First-principles data

Calculations on A15 PbNb3 (#223) with GGA-PBE yield a G of 19 GPa and a Young's modulus E of 54 GPa.